First-principles data

| Formula | Space group | Case | Method | E_f [eV atom⁻¹] | experimental value |
|---|---|---|---|---|---|
| Na2SrGeO4 | Cmc21 | - | r2SCAN | -2.22 | - |
| Al2AcLaO6 | Pmma | - | r2SCAN | -3.60 | - |
| C49 hafnium disilicide | - | - | r2SCAN | -0.56 | - |
| Zn4Li2O5 | I-4 | - | HSE06 | -1.61 | - |
| ZrSiTe | P-3m1 | - | rev-vdW-DF2 | -0.69 | - |
| TaNa3Te4 | I-43m | - | r2SCAN+rVV10 | -0.74 | - |
| Ba3Sr2Zn2Ga3Pb | P-6m2 | - | r2SCAN | -0.48 | - |
| LiNaPo | P4/nmm | - | r2SCAN+rVV10 | -1.00 | - |
| AcSi3 | P6_3/mmc | - | r2SCAN | -0.33 | - |
| Hg2Zn2S3O12 | C2/c | spin-unpolarized | r2SCAN+rVV10 | -1.37 | - |
| SnNH2I | Immm | - | optB86b-vdW | -0.33 | - |
| NiTa3H | P4_2/mmc | - | r2SCAN | -0.03 | - |
| Al2MgAs2S4 | P-3m1 | - | optB86b-vdW | -0.97 | - |
| CoTlO2 | R-3m | - | r2SCAN+U | -0.84 | - |
| MoPbCa2O6 | P2_1 | - | r2SCAN | -2.49 | - |
| Li3HgN | Pm-3m | - | r2SCAN+rVV10 | -0.35 | - |
| Zn5Li7Ge3 | Fmm2 | - | r2SCAN | -0.31 | - |
| SnCrKS4 | Pm | - | r2SCAN+rVV10 | -1.01 | - |
| MgCaN | R-3m | - | r2SCAN+rVV10 | -0.77 | - |
| SnMg6Si2 | Immm | spin-unpolarized | r2SCAN | -0.21 | - |
| IrBa3N3 | P6_3/m | - | r2SCAN+rVV10 | -0.67 | - |
| HfNF | Pmmn | - | r2SCAN+D4 | -2.81 | - |
| Pt2CaNaP2 | Imm2 | - | PBE | -0.85 | - |
| Tl3Yb | Pm-3m | - | r2SCAN | -0.29 | formation enthalpy = -26.21 kcal/mol (AuCu3 type, 298 K, DTA) |
| KCuP | P-6m2 | - | PBE | -0.26 | - |
| zinc-blende AlP | F-43m | - | r2SCAN+rVV10 | -0.73 | formation enthalpy = -164.4 kJ/mol (cubic, 298 K) |
| AgScTe4 | P21/c | - | r2SCAN | -0.59 | - |
| N2BrCl | R3m | - | r2SCAN+D4 | -0.02 | - |
| PbNa2SCl2 | I4/mmm | - | r2SCAN | -1.56 | - |
| AlCo3MnV | P3m1 | - | r2SCAN | -0.35 | - |
| Re12HgSr6O48 | P222 | - | r2SCAN | -2.16 | - |
| Ba2ZrSe4 | I4/mmm | - | r2SCAN+rVV10 | -2.05 | - |